Computed values

La7Ir3 in P63mc, r2SCAN structure by HSE06 + Boltzmann transport with a constant relaxation time (remark: the same calculation in r2SCAN missed its lab check on Hall coefficients for a constant mean free path) => low-field ordinary Hall constant at 295 K for a field applied along the a direction (positive if hole-like) 7.11 ×10⁻¹⁰ m³/C, ordinary Hall coefficient R_0 in the low-field limit (T = 295 K, H ∥ c, negative for electrons) 25.9 ×10⁻¹⁰ m³/C, orientationally averaged weak-field ordinary Hall coefficient at 295 K 13.4 ×10⁻¹⁰ m³/C
IGZO in P2/m, monoclinic, vacancy on the indium sublattice, cation-ordered structure, In site coordinated by 6 O, average distance 2.19 Å, total magnetic moment 1 μB for q = 0 and 2 μB for q = -1, metastable configuration for q = 0 by HSE06 (remark: may be a broken-symmetry spin state; one charge is never the lowest (negative U)) => configuration coordinate displacement ΔQ for the 0/-1 transition 3.36 amu^½ Å, peak atomic displacement for the 0/-1 charge-state pair 0.21 Å
gaseous PdCp(OH)⁺, doublet, cation of: (cyclopentadienyl)(hydroxo)palladium by ωB97X-D3(BJ) => length of the shortest bond between central Pd and ligand C 2.126 Å, maximum Pd–C distance (central atom to ligand) 2.284 Å, d(Pd–O) 1.852 Å, angle at Pd between the Cp ring center and O 148 °
gallium nitride in F4̄3m, cubic, 3-layer microtwin on (111), both boundaries taken together, periodic images 55 Å apart by TASK on r2SCAN geometries (remark: not checked against measurements; a shift away from the gap comes only from the repetition) => calculated BGN 0.027 eV, valence band edge shift with respect to the perfect crystal 0.037 eV, conduction band minimum relative to that of the pristine bulk 0.010 eV
amorphous SiO₂ with 4.1×10¹⁴ OH/cm², reaction O-H* + Ru(EtCp)(dmpd) → O-Ru(EtCp)* + Hdmpd (Ru(EtCp)(dmpd) = (2,4-dimethylpentadienyl)(ethylcyclopentadienyl)ruthenium) at a full inhibitor layer of (dimethylamino)trimethylsilane (bound by SiMe3(NMe2) + H* → SiC3H9* + C2H7N; 2.8 per nm²), less one molecule per cell,, 1.45 nm² supercell, gas pressure 10 Pa by transition-state theory on ωB97M-V//r2SCAN+rVV10 (remark: not checked against measurements; one patch of a glass that a learned potential made; the slab has a lower form; with estimated vibrations) => Arrhenius desorption energy E_des of the gaseous product, T = 250 °C 1.15 eV, log10 of the first-order rate constant for desorption of the gaseous product in s⁻¹ at 250 °C 8.6
Mo(N(CH3)2)4(NH3) adsorbed on Mo/N-terminated β-Mo2N(001) by rev-vdW-DF2 (remark: this method missed its lab check; some starts fell apart, so it may be short-lived) => formation energy relative to Mo(s), CH₄(g), NH₃(g) and H₂(g) 4.85 eV
vacuum-separated HfO₂ (001) slab containing 6 cation planes and constructed from the antipolar orthorhombic structure (space group Pbca), -3% biaxially strained bare slab, indexed to a 10.0 × 5.2 × 5.0 Å cell by one-shot HSE06 on r2SCAN+rVV10 orbitals and geometries (remark: not checked against measurements; the k-mesh can miss a band edge) => χ (bulk CBM, two-surface average) 1.98 eV
a single Ir adatom at a close-packed step of Mo(110) by r2SCAN+rVV10 (remark: this method missed its lab check on metal adatoms; the slab's magnetism may be an artefact) => adatom adsorption energy at the lower step edge, referenced to the isolated atom (negative if bound) -7.765 eV
B1 magnesium oxide, phosphorus incorporated on the magnesium sublattice, charge state +3, free-carrier scattering neglected, defect concentration 1 × 10²⁰ cm⁻³ by PBEsol (partly with r2SCAN force constants) + T-matrix and Boltzmann transport (remark: the same calculation in r2SCAN missed its lab check on dopants that give free carriers; the defect's scattering is probably a little low) => k_L (T = 200 K) 63.4 W m-1 K-1, k_L (T = 400 K) 31.8 W m-1 K-1, k_L (T = 600 K) 21.1 W m-1 K-1
reaction Ti(CH3)2Cp2* → Ti(cyclo[CCHCHCHCH])(CH3)2(Cp)* + H* on Al-terminated Al3Ti(110) by r2SCAN+rVV10//rev-vdW-DF2 (remark: the same calculation in rev-vdW-DF2 missed its lab check; it probably has a faster way to split) => forward activation barrier from the adsorbed reactant 1.27 eV, transition-state energy referenced to the vapor-phase reactant 0.59 eV
Ti substituting for Si at the (112)[1-10] symmetric tilt grain boundary in C11b WSi2, one solute atom per 0.82 nm² by r2SCAN (remark: not checked against measurements) => Rice-Wang ΔW_sep per solute, no solute migration to a better surface site after cleavage (< 0 embrittling) 0.66 eV, change in the Griffith work of interfacial separation due to the solute (solute left at the site where cleavage finds it) 0.13 J m-2, segregation energy at the free surface without solute redistribution after cleavage, zero at a substitutional site in bulk WSi₂ (negative = segregates) -0.78 eV
clean Ru(0001), C atom (in C4H10AlO; bonded to 3 H and C; one of 2 alike) of reacted AlMe2(OiPr) (split into C4H10AlO (on Ru) and CH3 (on Ru)), 0.99 nm⁻² coverage by RPBE ΔSCF on r2SCAN+rVV10 geometries (remark: its lab check passed, but had no case like this; other products may be lower; a charge-transfer final state, so the main line may lie higher) => C 1s core-level binding energy relative to E_F (calibrated against one experimental peak) 284.95 eV
slab of Si(110) whose top-layer atoms are each capped with one F, etch step (*Si)(*SiF)2SiF + MeOH(g) → (*Si)(*SiF)2Si(OCH3) + HF(g) (MeOH replacing F), 1.25 nm² surface cell by rev-vdW-DF2//r2SCAN+rVV10 (remark: not checked against measurements) => energy change on adsorption of the intact reactant (negative if bound) -0.51 eV, ΔE (separated reactants → separated products) 0.06 eV, ΔE_rxn from isolated reactants to adsorbed products (before desorption) 0.13 eV, energy required to desorb the volatile reaction product -0.06 eV
reaction Ti(N(CH3)2)Cl* → Ti(N(CH3)2)* + Cl* on N/Ti-terminated TiN(100) by RPBE//rev-vdW-DF2 => forward activation barrier from the adsorbed reactant 1.59 eV
borophosphosilicate glass with three B and two P to 14 Si (modelled as Si28B6P4O75), reaction Si-O + H2 → Si-H + H-O of one molecule with one Si-O bond, at one 1.62 Å bond picked for a low product, with the attacked Si bonded to 4 O, and the leaving O to 1 B and 1 Si at an angle of 121° to the bond by PBE0-D3(BJ) on r2SCAN+rVV10 geometries (remark: barely checked against measurements; the glass is a bond-switching model; other bonds change too; probably about 0.2 eV too low, to judge by coupled cluster on molecules) => E_act with respect to the molecule's most favorable state next to the bond 2.21 eV
In-Ga-Zn oxide (amorphous, 1:3:2 metal atomic ratio), Ga atom (with a share of the trapped electrons; neighbours O at 1.90, 1.92 and 1.95 Å; nearest metal Ga at 2.40 Å; 1.79 Å from the defect) at an O vacancy holding one H (charge -1; as H on metal; the missing O was bonded to 3 Ga; nearest metals Ga at 1.6 Å, Ga at 1.8 Å, Ga at 2.1 Å, Ga at 3.4 Å and Ga at 3.6 Å) by r2SCAN (remark: such values missed their lab check; a learned potential made the glass; metals trap two of the electrons, and in HSE06 such forms are almost never as stable as charge +1) => nuclear quadrupole coupling constant C_Q of ⁷¹Ga -23.6 MHz, quadrupolar asymmetry 0.69